Computed values

Task: estimate the r2SCAN result for triclinic PtTeCl$_{2}$ (space group P$\bar{1}$, triclinic) (remark: doubtful).
Answer: harmonic mean of the directional hole effective masses 1.320 m0